* Sr3SbP (space group Pnma): r2SCAN+rVV10 electron effective mass m* 0.27 m0
* CsAlP2Se7 (space group C2): r2SCAN+rVV10 electron effective mass for density of states calculations 0.90 m0, electron effective density of states (Nc) at 300 K 2.1e+19 cm⁻³, energy difference between the first and second conduction bands 0.51 eV, effective hole mass 1.4 m0, valence band DOS mass 2.8 m0, effective density of states for holes at T = 300 K 1.2e+20 cm⁻³
* As1 La5 Se4 (space group I4/mmm): r2SCAN+rVV10 EF-referenced center of mass of the occupied As 4p partial DOS -2.65 eV, Se 4p electron count per atom (filled states) 4.4, EF-referenced center of mass of the occupied Se 4p partial DOS -4.42 eV
* C2 P1 Sn1 V4 (space group P6̄m2): r2SCAN V 3d partial density of states at the Fermi level per eV per V atom 0.97, Sn 5s partial density of states at the Fermi level per eV per Sn atom 0.076, Sn 5p partial density of states at the Fermi level per eV per Sn atom 0.16, C 2p partial density of states at the Fermi level per eV per C atom 0.067, P 3p partial density of states at the Fermi level per eV per P atom 0.060